Calculated properties

Formula	Symmetry	Functional	Result
Ag3Al5	Pmm2	PET-MAD-S 1.6 (machine-learned potential)	heat of formation -0.02 eV atom⁻¹
In4Al3As2Sb5	R3m	PBEsol	frequency of the lowest Γ-point optical mode (negative values denote imaginary frequencies) 22.65 cm-1
La2PtCu3	Pmm2	HISS	electronic DOS in a window of about ±0.4 eV centered on the Fermi energy 0.509 states/eV per atom
BaO	P63/mmc	HISS	volume per atom 24.5 Å3/atom